1. NH4Cd2F5 (Pnma): r²SCAN density 4.58 g/cm³, energy above competing phases 25 meV/atom, cohesive energy 3.41 eV/atom
2. calcium thorium protactinium oxide CaThPa₂O₈ (P4/mmm, #123): r²SCAN density 8.92 g/cm³, cohesive energy 7.55 eV/atom
3. LuMg₇ intermetallic (P-43m, #215): r²SCAN density 3.05 g/cm³, energy above competing phases 29 meV/atom, cohesive energy 2.03 eV/atom, states at Fermi level 0.60 per eV per atom
4. scandium tungsten carbide ScWC₂ (P6₃/mmc, #194): r²SCAN density 9.47 g/cm³, energy above competing phases 6 meV/atom, cohesive energy 7.29 eV/atom, states at Fermi level 0.39 per eV per atom